Calculated properties

According to r2SCAN, P in fcc Cu at the Σ = 11 symmetric tilt boundary, GB plane (332), rotation axis [1-10] (area per solute atom of 1.20 nm²) (remark: this method missed its lab check) has a segregation energy at the most stable site, relative to a substitutional site in bulk Cu (negative = favorable segregation) of -0.57 eV.